Calculated properties

compound & space group & system & functional & result \\
\hline
infinite-layer CaCuO$_2$ & - & under +3.6% shear between [001] and [100] & hybrid DFT (HSE06) & D(E) averaged from about 0.2 eV below to about 0.2 eV above E$_F$ 0.139 states/eV per atom; strain energy 1.692 meV/atom; shear component of the stress tensor 1.294 GPa \\
Y$_2$Ru$_3$Cu & R$\bar{3}$m, rhombohedral & - & DFT-LDA & D(E) averaged from about 0.2 eV below to about 0.2 eV above E$_F$ 1.079 states/eV per atom \\
Nb$_3$Mo$_3$GaGe & R3, rhombohedral & at the lattice parameters of Nb$_3$Mo$_3$SnGe & DFT (r2SCAN) & D(E) averaged from about 0.2 eV below to about 0.2 eV above E$_F$ 0.609 states/eV per atom; Hill-averaged shear modulus G$_H$ 92.45 GPa; Young's modulus (Voigt–Reuss–Hill average) 236.0 GPa; single-crystal elastic constant C11 296.1 GPa; single-crystal elastic constant C12 112.4 GPa; single-crystal elastic constant C13 121.3 GPa \\
Cu$_2$Ag & I4/mmm, tetragonal & at the lattice parameters of Pd$_2$Ag & DFT-LDA & D(E) averaged from about 0.2 eV below to about 0.2 eV above E$_F$ 0.335 states/eV per atom; average Fermi velocity 9.525 10⁵ m/s \\